According to r2SCAN+rVV10, a-B16C66H18 (at.%, density 2.053 g/cm³) (remark: a learned potential made the glass) has a modulus of elasticity of 191 GPa, a mean coordination number ⟨r⟩ of 3.39, an average bond length of 1.503 Å, a formation energy of 0.325 eV/atom and a hydrostatic pressure of 3.7 GPa.
According to r2SCAN+rVV10, a-(Bi2O3)0.435(Ta2O5)0.304(ZrO2)0.261 (remark: a learned potential made the glass) has a mass per unit volume of 7.790 g/cm3, a modulus of elasticity of 61.6 GPa, a mean cation coordination number of 5.70, an average bond length of 2.161 Å and a formation energy of -2.41 eV/atom.
According to r2SCAN with HSE06's shift, a-Si0.9Al0.1O0.205N1.163 (remark: a learned potential made the glass) has a calculated E_Tauc of 4.54 eV and a n at 633 nm of 1.953.
At the r2SCAN with HSE06's shift level, a-Si0.38Y0.37B0.25O1.029N0.441 (remark: a learned potential made the glass) shows a calculated E_Tauc of 4.66 eV and a n at 633 nm of 1.860.
According to r²SCAN, a-(Ta2O5)0.385(TiO2)0.462(Nb2O5)0.154 (remark: a learned potential made the glass) has a dielectric constant κ (static) of 20.7.
At the r2SCAN+rVV10 level, a-Ge11Sb29Te15Se45 (remark: a learned potential made the glass) shows a mass per unit volume of 5.139 g/cm3, a modulus of elasticity of 18.7 GPa, a mean coordination number ⟨r⟩ of 2.62, an average bond length of 2.628 Å and a formation energy of -0.138 eV/atom.
At the r2SCAN with HSE06's shift level, amorphous Si15As5Te50S30 (remark: a learned potential made the glass) shows a n at 1550 nm of 3.359.
According to r²SCAN, a-(ZnO)0.378(SiO2)0.324(WO3)0.216(Ga2O3)0.081 (remark: a learned potential made the glass) has a dielectric constant κ (static) of 8.65.